Task: estimate the DD-PBE0 on HSE06 geometries result for Fe substituting for Si (FeSi) in beta-Si3N4 (charge +1, spin 5/2, about Cs symmetry, nucleus: Si with 4 N at 1.72 to 1.74 Å, 3.1 Å from the atom with the most spin, mean of 2 alike) (remark: a state with opposed spins is lower; not HSE06's ground state).
Answer: net unpaired spin inside the atomic Voronoi polyhedron 0.014 electrons

Task: estimate the DD-PBE0 on HSE06 geometries result for Se on Si's site in diamond cubic Si (space group Fd-3m) (charge +1, spin 1/2, about Td symmetry, nucleus: Si with 4 Si at 2.35 to 2.36 Å, 3.71 Å from the atom with the most spin, mean of 12 alike).
Answer: net unpaired spin inside the atomic Voronoi polyhedron 0.009 electrons

Task: estimate the HSE06 result for the Ge-O pair (Ge_Si–O_i) in alpha-quartz SiO2 (charge +1, spin 1/2, about C1 symmetry, nucleus: Si with 4 O at 1.57 to 1.76 Å, 2.47 Å from the atom with the most spin).
Answer: net unpaired spin inside the atomic Voronoi polyhedron -0.002 electrons, s-projected spin magnetization within the atom's PAW sphere -0.001 electrons and p-orbital spin population in the atom's PAW sphere -0.002 electrons

Q: What does r2SCAN on HSE06 geometries give for the B-vacancy pair (BC–VC) in 4H-SiC (4H polytype, charge 0, spin 1/2, on the quasi-cubic site of C and the quasi-cubic site of C, about C1 symmetry, nucleus: Si with 2 C at 1.87 Å and 1 B at 1.92 Å, 3.23 Å from the atom with the most spin)?
A: The net unpaired spin inside the atomic Voronoi polyhedron is 0.116 electrons.

Task: estimate the PBEsol on HSE06 geometries result for a vacancy on the Hf sublattice (VHf) in polar orthorhombic HfO2 (space group Pca21) (charge -1, spin 1/2, about C1 symmetry, nucleus: Hf with 7 O at 2.06 to 2.39 Å, 3.23 Å from the atom with the most spin) (remark: the state is in doubt; the electron may be partly the host's own).
Answer: net unpaired spin inside the atomic Voronoi polyhedron -0.003 electrons

Q: What does HSE06 give for F at an interstitial site (F_i) in wurtzite GaN (charge 0, spin 1/2, about Cs symmetry, nucleus: Ga with 4 N at 1.93 to 1.95 Å, 4.1 Å from the atom with the most spin, mean of 2 alike) (remark: this charge is never the stable one)?
A: The net unpaired spin inside the atomic Voronoi polyhedron is 0.002 electrons, the p-orbital spin population in the atom's PAW sphere is 0.001 electrons and the atomic d spin population ρ_d (PAW sphere) is 0.001 electrons.

Task: estimate the HSE06 result for Hf on In's site next to a vacancy of Zn in InGaZnO4 (space group P2/m) (Ga and Zn ordered in rows, charge 0, spin 1/2, on the In site with 6 O at a mean 2.19 Å, about C1 symmetry, nucleus: In with 6 O at 2.11 to 2.24 Å, 4.75 Å from the atom with the most spin) (remark: this charge is never the stable one).
Answer: net unpaired spin inside the atomic Voronoi polyhedron 0.000 electrons

Q: What does DD-PBE0 on HSE06 geometries give for a vacancy on the O sublattice (VO) in hafnon (HfSiO4) (charge -3, spin 1/2, about Cs symmetry, nucleus: Si with 3 O at 1.77 to 1.78 Å and 1 Hf at 2.53 Å, 2.53 Å from the atom with the most spin) (remark: the state is in doubt)?
A: The net unpaired spin inside the atomic Voronoi polyhedron is 0.227 electrons.

Task: estimate the r2SCAN on HSE06 geometries result for an oxygen divacancy (VO–VO) in monoclinic ZrO2 (space group P21/c) (charge -1, spin 1/2, on the O site with 4 Zr at a mean 2.21 Å and the O site with 4 Zr at a mean 2.21 Å, about Ci symmetry, nucleus: Zr with 6 O at 2.05 to 2.26 Å, 3.46 Å from the atom with the most spin, mean of 2 alike).
Answer: net unpaired spin inside the atomic Voronoi polyhedron 0.017 electrons

Q: What does PBEsol on HSE06 geometries give for a vacancy of As next to interstitial H in zinc-blende GaAs (space group F-43m) (charge +1, spin 1/2, about Cs symmetry, nucleus: Ga with 1 H at 1.60 Å and 3 As at 2.45 to 2.46 Å, 3.94 Å from the atom with the most spin) (remark: this charge is never the stable one)?
A: The net unpaired spin inside the atomic Voronoi polyhedron is 0.030 electrons.